First-principles data

crystal; symmetry; system; method; remark; (3+/2+) charge transition level above the VBM [eV]; (3+/2+) charge transition level below the CBM [eV]; (2+/+) charge transition level above the VBM [eV]; (2+/+) charge transition level below the CBM [eV]; (+/0) charge transition level above the VBM [eV]; donor ionization energy (+/0) [eV]
CsPrS2; R-3m; interstitial Pr; DFT-HSE06; 4f levels left out; 2.15; 0.85; 2.56; 0.45; 2.76; 0.25